## Mg2PdSi2 (space group P4/mbm)
LDA results
density of states within about 0.2 eV of the Fermi level: 0.357 states/eV per atom

## Mo2N (space group No. 166), at a pressure of 8 GPa
HISS+SOC results
density of states within about 0.2 eV of the Fermi level: 0.381 states/eV per atom
mean Fermi velocity: 4.961 10⁵ m/s

## Sr2CaInC (space group No. 123)
WC results
density of states within about 0.2 eV of the Fermi level: 1.765 states/eV per atom

## Nb3Ru4Ag (space group No. 139), using the Nb3Ru4Cu cell parameters
optB88-vdW results
density of states within about 0.2 eV of the Fermi level: 0.434 states/eV per atom

## BaHg (space group No. 221)
r2SCAN results
density of states within about 0.2 eV of the Fermi level: 0.706 states/eV per atom
mean Fermi velocity: 6.716 10⁵ m/s

## Ti2VRh (space group No. 123)
PBEsol results
density of states within about 0.2 eV of the Fermi level: 1.014 states/eV per atom
mean Fermi velocity: 3.341 10⁵ m/s
shear modulus (Hill average): 72.11 GPa
Young's modulus (Hill average): 191.0 GPa
elastic constant C11: 249.8 GPa
elastic constant C12: 173.7 GPa

## Ti4C5 (space group No. 87), using the Ti4N5 cell parameters
PBEsol results
density of states within about 0.2 eV of the Fermi level: 0.361 states/eV per atom

## Ti7Al (space group No. 123)
HSE06 results
remark: doubtful: the average over energy may be far from the value at the Fermi level itself, and can even change the other way
density of states within about 0.2 eV of the Fermi level: 0.750 states/eV per atom

## LaCuSi (space group No. 194), uniaxial strain ∥ [11-20]: -4.5%
LDA results
density of states within about 0.2 eV of the Fermi level: 0.780 states/eV per atom

## WCrSi2C4 (space group No. 156), using the WMoSi2C4 cell parameters
HSE06 results
density of states within about 0.2 eV of the Fermi level: 0.162 states/eV per atom
spin polarisation near the Fermi level: 63.64 %
largest spin moment on one atom: 2.360 μB

## TiSnTe4 (space group No. 156), biaxial ε∥ = -0.75%, (0001) plane
TM results
density of states within about 0.2 eV of the Fermi level: 0.469 states/eV per atom

## Ti3O (space group No. 167)
r2SCAN results
density of states within about 0.2 eV of the Fermi level: 0.505 states/eV per atom

## Co2Zn2Si (space group No. 164), using the Co2Al2Si cell parameters
r2SCAN results
density of states within about 0.2 eV of the Fermi level: 0.511 states/eV per atom
Drude plasma energy (mean over directions): 4.536 eV
Drude plasma energy (in the basal plane): 5.139 eV
Drude plasma energy (along c): 2.983 eV
resistivity times mean free path, ρλ (mean over directions): 13.34 10⁻¹⁶ Ω m²
resistivity times mean free path, ρλ (in the basal plane): 10.49 10⁻¹⁶ Ω m²

## Sc2Ni2Si (space group No. 71), ε_biax = -2.25% in the (001) plane, all other strains zero
PBEsol results
density of states within about 0.2 eV of the Fermi level: 0.808 states/eV per atom
energy relative to the unstrained cell: 17.56 meV/atom
mean in-plane stress, positive in tension: -8.777 GPa

## Zr2TiCu (space group No. 123), biaxial ε∥ = +2%, (100) plane
HSE06 results
density of states within about 0.2 eV of the Fermi level: 0.556 states/eV per atom
mean Fermi velocity: 3.345 10⁵ m/s
energy relative to the unstrained cell: 8.000 meV/atom
mean in-plane stress, positive in tension: 3.563 GPa

## Cu3TiS2Te2 (space group No. 35)
r2SCAN results
density of states within about 0.2 eV of the Fermi level: 0.554 states/eV per atom

## Ca3Ag2Si (space group No. 123), using the Ca3Ag2Ga cell parameters
AM05 results
density of states within about 0.2 eV of the Fermi level: 0.494 states/eV per atom

## Zr3SnO (space group Pm-3m)
PBEsol results
density of states within about 0.2 eV of the Fermi level: 1.407 states/eV per atom

## CaPtGe (space group No. 44), at a pressure of 4.5 GPa
optPBE-vdW results
density of states within about 0.2 eV of the Fermi level: 0.358 states/eV per atom

## SrHfPd2 (space group No. 123)
r²SCAN+rVV10 results
density of states within about 0.2 eV of the Fermi level: 0.567 states/eV per atom
mean Fermi velocity: 4.718 10⁵ m/s

## V5Pt (space group Cmmm)
r2SCAN results
density of states within about 0.2 eV of the Fermi level: 0.804 states/eV per atom
Drude plasma energy (mean over directions): 4.587 eV
resistivity times mean free path, ρλ (mean over directions): 9.206 10⁻¹⁶ Ω m²

## CaLaIn4 (space group No. 44), uniaxial strain ∥ [100]: -2%
r²SCAN+D3(BJ)-ATM results
density of states within about 0.2 eV of the Fermi level: 0.491 states/eV per atom
energy relative to the unstrained cell: 2.655 meV/atom
uniaxial stress, positive in tension: -1.545 GPa

## ScZrRuFe (space group No. 216)
PBEsol results
density of states within about 0.2 eV of the Fermi level: 0.765 states/eV per atom
mean Fermi velocity: 3.946 10⁵ m/s

## D019 WCo3 (space group No. 194), biaxial ε∥ = -3%, (10-10) plane
PBEsol+SOC results
density of states within about 0.2 eV of the Fermi level: 0.812 states/eV per atom
largest spin moment on one atom: 0.269 μB
largest orbital moment on one atom, in size: 0.011 μB